crystal  space group  functional  remark  magnetic moment [Bohr magnetons per atom]
HfTiN2  R-3m  GGA-PBEsol  -  0.0
Li$_2$NiO$_4$Si  Pmn2$_1$, No. 31  r²SCAN  -  0.0
Ba$_{24}$Ge$_7$O$_{40}$Ta  I$\bar{4}$m2, No. 119  r²SCAN  the magnetic order is undecided  0.0
Bi$_6$LaO$_{36}$Y$_{17}$  P1, No. 1  r2SCANh  -  0.0
Hg7Zn8SnS16  P1  r2SCANh  -  0.0
BeN$_{24}$Ta$_8$Zn$_{15}$  P1, No. 1  r2SCANh  -  0.0
NaCl-type BiLu  -  r2SCANh  -  0.0
HoInRh  P$\bar{6}$2m, No. 189  r²SCAN  4f moments left out  0.0
CuInMgTe$_3$  I$\bar{4}$2d, No. 122  r2SCAN+rVV10  -  0.0
C$_4$Nb$_5$  C2/m, No. 12  r²SCAN  -  0.0
Li2CaGeO4  I-42m  r²SCAN  -  0.0
Sc4Co3Pt  Pmmm  r²SCAN  -  0.1
GaZr$_3$  Pm$\bar{3}$m, No. 221  GGA-PBEsol  -  0.0
BiScSr  I4/mmm, No. 139  r2SCAN+rVV10  the magnetic order is undecided  0.3
O'3-NaNiO$_2$  -  r2SCAN+U  -  0.0
In$_7$NaSe$_{16}$Te$_4$  I$\bar{4}$, No. 82  r2SCAN+rVV10  the magnetic order is undecided  0.1
FeCoPt2  P4/mmm  r²SCAN  -  1.5
CuLaP$_2$Zn  P3m1, No. 156  r²SCAN  -  0.0
CdI2-type Se$_2$Zr  -  r2SCAN+rVV10  -  0.0
CrO$_{36}$Zn$_{35}$  P3m1, No. 156  r²SCAN  -  0.0
C$_2$GaHf$_4$  R$\bar{3}$m, No. 166  r²SCAN  -  0.0
tetragonal spinel GeO$_4$Zn$_2$  -  HSE  -  0.0
As$_2$CuIn$_3$Se$_2$  Cmm2, No. 35  r2SCAN+rVV10  -  0.0
AlMgSc  P6$_3$/mmc, No. 194  r²SCAN  -  0.0